DFT results

Crystal; Symmetry; System; Functional; Remark; Result
orthorhombic V3C(0 1 0) surface; #62; 9.8 Å film; r²SCAN; -; density of states within about 0.2 eV of the Fermi level 0.903 states/eV per atom
monoclinic Ag2ZnCoTeO6; #5; -; r²SCAN; -; net magnetic moment 0.27 μB per atom
CrPd3Au; C2/c; -; GGA-PBEsol; not the ground state; lowest optical phonon at the zone centre (negative if imaginary) 56.16 cm⁻¹
orthorhombic Co3IrAl3Ga; #47; -; PBEsol+DMFT; -; "largest lasting moment of a d shell in the paramagnet 0.233 μB; largest instantaneous moment of a d shell 1.350 μB; mass enhancement of the quasiparticles 1.448"